Computed values

[DFT (PBEsol)] monoclinic MgGe4O9 (C2): cell volume per atom = 12 Å³/atom
[PET-OMat-S (machine-learned potential)] tetragonal V2Mn (I4/mmm): cell volume per atom = 12 Å³/atom